{"formula": "CdSe", "sg": "Fm-3m", "case": "Te substituting for Se, 1 in 27", "xc": "DFT-HSE06", "remark": "doubtful: it includes the strain energy of another functional's geometry", "substitution energy [eV]": 0.59}
{"formula": "HfTiNi2Cu2Ga2", "sg": "P-4m2", "case": "neutral Hf vacancy, 32-atom cell", "xc": "SG4", "electronic density of states near the Fermi level (within about 0.4 eV) [states/eV per atom]": 0.522}